First-principles data

HSE06@PBE predicts that AlGaInP3 [P3m1, No. 156] (+1.6% [0001] uniaxial strain) has a calculated band gap of 1.9 eV.
PBEsol gives ScPt2Sn [Fm-3m] a lowest optical phonon at the zone centre (negative if imaginary) of 39.62 cm⁻¹.
PBEsol gives K4H3I [Pm-3m, No. 221] a mean electronic relative permittivity of 2.847, a long-wavelength refractive index (mean over directions) of 1.687 and a birefringence (extraordinary less ordinary index) of 0.000.
PBEsol predicts that wurtzite ZnSe has a density of 5.369 g/cm³, a mean distance to the nearest neighbour of 2.437 Å, a lattice constant a of 3.974 Å, a lattice constant c of 6.530 Å and a mean distance from the Zn site to its 4 nearest neighbours of 2.438 Å. Measurements on it find a density of 5.26 g/cm³ (wurtzite, 300 K) and a = 3.996, c = 6.55 Å (wurtzite).